When CoMnSiO4 (Pnma, #62) is calculated with DFT-r2SCAN, the maximum site-projected spin moment is 4.540 Bohr magnetons.

When GdNi9Al2 (R-3m) is calculated with PBE+U, the maximum site-projected spin moment is 6.910 Bohr magnetons.

When MnLu2Sr2O6 (Cmce, #64) is calculated with DFT-r2SCAN, the maximum site-projected spin moment is 4.150 Bohr magnetons.

We ran DFT-PBE on CrCuPb2Bi (P42/mnm) and found that its maximum site-projected spin moment is 3.640 Bohr magnetons.

When Eu3In2O5F2 (I4/mmm) is calculated with DFT-r2SCAN, the maximum site-projected spin moment is 6.919 Bohr magnetons.

We ran DFT-PBEsol on RuTiO4 (Pmn2_1, #31) (uniaxially strained by -2.25% along [001]) and found that its maximum site-projected spin moment is 0.034 Bohr magnetons, its total energy per atom referenced to zero strain is 1.847 meV atom⁻¹ and its applied uniaxial stress (σ > 0 for tension) is -2.370 GPa.

We ran DFT-PBEsol on SnMnS2 (C2/m, #12) and found that its maximum site-projected spin moment is 4.096 Bohr magnetons.

We ran DFT-HSE06 on NiZnRb2Cl6 (P-3m1, #164) and found that its maximum site-projected spin moment is 1.648 Bohr magnetons.

When a 2D slab of ZrVSe4 is calculated with DFT-HSE06, the maximum site-projected spin moment is 1.678 Bohr magnetons.

When Rb2MnSe2O6 (R-3m) is calculated with DFT-r2SCAN, the maximum site-projected spin moment is 4.580 Bohr magnetons.

When FeCrAs2 (Pmc2_1, #26) is calculated with DFT-PBE, the maximum site-projected spin moment is 1.209 Bohr magnetons.

When a 2D slab of Cr2I2ClBr3 (in-plane εxx = εyy = -0.5%) is calculated with PBEsol+U, the maximum site-projected spin moment is 3.195 Bohr magnetons.

We ran DFT-PBEsol on cubic europium(II) titanate (at 3 GPa) and found that its maximum site-projected spin moment is 6.490 Bohr magnetons.

When NiSr2TeO6 (I4/m, #87) (uniaxially strained by -0.5% along [001]) is calculated with DFT-PBE (remark: not the ground state), the maximum site-projected spin moment is 1.552 Bohr magnetons, the total energy per atom referenced to zero strain is 0.135 meV atom⁻¹ and the applied uniaxial stress (σ > 0 for tension) is -0.669 GPa.

We ran DFT-PBE on CrTa2B2 (P4/mbm, #127) and found that its maximum site-projected spin moment is 0.000 Bohr magnetons.

We ran PBE+D3(BJ) on MnBi2Se2Te2 (R3m) and found that its maximum site-projected spin moment is 4.210 Bohr magnetons.

We ran PW91 on CrNaSe2 (R-3m, #166) (+3% equibiaxial strain in (0001)) and found that its maximum site-projected spin moment is 3.355 Bohr magnetons, its total energy per atom referenced to zero strain is 12.41 meV atom⁻¹ and its avg. in-plane stress (+ = tension) is 2.976 GPa. Experiment gives unstrained CrNaSe2 (R-3m) an ordered moment of 2.3 μB (for Cr, neutron diffraction).

We ran DFT-PBEsol on VTiHf2O8 (Cm, #8) (-1% equibiaxial strain in (100)) and found that its maximum site-projected spin moment is 0.716 Bohr magnetons, its total energy per atom referenced to zero strain is 2.107 meV atom⁻¹ and its avg. in-plane stress (+ = tension) is -2.642 GPa.

We ran PBE+rVV10L+U on ilmenite-type NiMnO3 ((0001) biaxial strain, ε∥ = +1.6%, ε⊥ = 0) and found that its maximum site-projected spin moment is 3.047 Bohr magnetons. Experimentally, unstrained NiMnO3 (R-3) has an ordered moment of 2.2 μB (for Mn, neutron diffraction).

When Gd3CSb (Pm-3m, #221) (+6.75% shear, axes [110] and [001]) is calculated with LDA (VWN), the maximum site-projected spin moment is 6.945 Bohr magnetons.

When rock-salt ErSb (Fm-3m) is calculated with WC, the maximum site-projected spin moment is 2.564 Bohr magnetons. When ErSb (Fm-3m) is measured, the ordered moment is 7 μB (for Er).

When AlFe2BiO6 (R3, #146) (+3.6% shear, axes [1-100] and [0001]) is calculated with DFT-PBE, the maximum site-projected spin moment is 3.707 Bohr magnetons, the total energy per atom referenced to zero strain is 2.378 meV atom⁻¹ and the shear component of the stress tensor is 1.861 GPa.

When vanadium(II) sulfide (VS) (Cmcm, #63) (with the lattice vectors of VSe) is calculated with DFT-PBEsol, the maximum site-projected spin moment is 2.189 Bohr magnetons.

We ran DFT-r2SCAN on CrMn3P4O16 (Pm) and found that its maximum site-projected spin moment is 3.790 Bohr magnetons.

When NiMn3Cs4F12 (R-3m, #166) is calculated with PBE+U, the maximum site-projected spin moment is 4.670 Bohr magnetons.

We ran PBE+U on CsKCrF5 (Cmcm) and found that its maximum site-projected spin moment is 2.890 Bohr magnetons.

When Rh7Gd4Sb6 (Im-3m, #229) is calculated with PBE+U, the maximum site-projected spin moment is 6.900 Bohr magnetons.

We ran PBE+U on MnMg6LiO8 (P4/mmm, #123) and found that its maximum site-projected spin moment is 3.980 Bohr magnetons.

We ran DFT-r2SCAN on Hf3VO8 (Pmmm) and found that its maximum site-projected spin moment is 1.068 Bohr magnetons.

When Co4BaAs6 (C2/c, #15) is calculated with DFT-PBE, the maximum site-projected spin moment is 0.000 Bohr magnetons.

When CrRuCa3O6 (C2/c, #15) is calculated with DFT-r2SCAN, the maximum site-projected spin moment is 3.380 Bohr magnetons.

We ran DFT-PBEsol on C14 Mn2Ta (-1% equibiaxial strain in (10-10)) (remark: doubtful) and found that its maximum site-projected spin moment is 0.000 Bohr magnetons.